DFT results

compound & space group & theory & remark & mixing energy relative to Na$_{3}$Sr$_{3}$P$_{2}$Sb and Na$_{3}$Sr$_{3}$As$_{2}$Sb in the P-62m structure [meV per atom] \\
\hline
Na3Sr3AsPSb & P-6 & vdW-DF-cx & doubtful: it includes the strain energy of another functional's geometry & 0.718 \\